Simulation summary

SrPdAgAsSb (P4/nmm) by r2SCAN+SOC -> N(E) within ~0.2 eV of E_F 0.412 states/eV per atom
Mn2Se3 (R-3) by PBEsol+DMFT -> largest lasting magnetic moment of any d shell in the paramagnetic regime 3.831 μB, instantaneous d-shell moment (maximum over sites) 3.999 μB